DFT results

compound	case	theory	rise of the TiO (at 79.26 fs) [Å]	rise of the TiO (at 100.94 fs) [Å]	rise of the TiO (at 126.43 fs) [Å]
clean TiN(100) surface after addition of 8.4 O/nm²	recoil ejection of TiO from the surface, kick along the outward normal to the group TiO as a whole with ligands that it shared with its neighbours, which has 1 Ti-N, 3 Ti-O and 1 O-Ti bonds to the surface and whose Ti lies 0.25 Å below the highest atom, 0.71 nm² cell at 0 K, one trajectory after a recoil of 16.47 eV	r2SCAN molecular dynamics	3.51	4.01	4.51